Computed values

near-interface C_Hf in an a-HfO2/a-SiO2 stack, 0.1 Å into the amorphous SiO2 from interface 2, at a site bonded to 7 O
functional: r2SCAN
remark: one site in one model; a metastable level in HSE06; includes a wider rearrangement of the stack; not converged with the cell's size; the same calculation in HSE06 missed its lab check
transition level above valence band of amorphous HfO2 (+1/0): 0.04 eV
transition level above valence band of amorphous HfO2 (0/-1): 3.92 eV
transition level above valence band of amorphous HfO2 (-1/-2): 1.90 eV
transition level above valence band of amorphous HfO2 (-2/-3): 4.30 eV
transition level above valence band of amorphous HfO2 (-3/-4): 3.43 eV